{"formula": "(100) Pd2BaP4 surface", "sg": "#139", "case": "film 6.8 angstroms in thickness", "xc": "r²SCAN+rVV10", "remark": "doubtful: it includes the strain energy of another functional's geometry", "surface energy σ [J m⁻²]": 0.75}
{"formula": "(100) AgBaSF surface", "sg": "#129", "case": "film 16.8 angstroms in thickness", "xc": "GGA-PBEsol", "surface energy σ [J m⁻²]": 0.64}